With DFT-PBE, we obtain for a chlorine substitutional on oxygen (site 3 of 6) in Pb3ZrTi2O9 (Pmm2) (1 of 18 replaced) (remark: doubtful: the moment doesn't fit the electron count, so bands are partly filled on this k-mesh) a theoretical widest band gap in the vicinity of the Fermi level of 2.115 eV and a theoretical highest occupied to lowest unoccupied eigenvalue gap of 0.000 eV.

Calculations on a (1 0 0)-oriented surface of Fe4Co (C2/m) (5.7 Å thin film) with DFT-PBEsol yield a mean nearest-neighbour (NN) spacing of 2.369 Å, a distance between the top and bottom atomic planes of the slab of 4.451 Å and a shortest nearest-neighbor distance of 2.330 Å.

With DFT-PBE, we obtain for a (11-20)-oriented surface of GaAlNAs (R3m) (3.5 Å thin film) a CBM depth below vacuum of 3.27 eV.

With PBE+D3(BJ), we obtain for a bismuth substitutional on molybdenum in MoVS2Se2 (P3m1) (1 of 4 replaced) an electronic density of states near the Fermi level (within about 0.4 eV) of 0.535 states/eV per atom, a spin polarization near the Fermi level of -14.87 %, a total spin magnetic moment of the cell of 2.522 μ_B and a highest spin magnetic moment among all atomic sites of 0.652 μ_B.

Calculations on HfV2H4 (I41/a) with DFT-PBE yield a lattice constant a of 5.427 Å, a unit-cell parameter c of 7.850 Å, a density of 8.172 g/cc, a mean nearest-neighbour (NN) spacing of 1.834 Å and a Hf–neighbour distance averaged over the 8 closest atoms of 2.043 Å.

With PBEsol+D3(BJ), we obtain for HgZnSeS (R3m) a mean atomic volume of 23.1 A^3/atom.

Calculations on Na2ClF (P4/mmm) with DFT-PBE yield a mean atomic volume of 18.7 A^3/atom.

Calculations on a neutral Ga vacancy (site 4 of 4) in In2Ga4PSb5 (Pm) (24-atom cell) with DFT-PBEsol yield an electronic density of states near the Fermi level (within about 0.4 eV) of 0.330 states/eV per atom.